Computed values

Zn2Sn2SiGeO10 in C2
functional: LAK
remark: doubtful: it includes the strain energy of another functional's geometry
energy of mixing from ZnSnGeO5 and ZnSnSiO5 in the C2/c structure: 5.428 meV/atom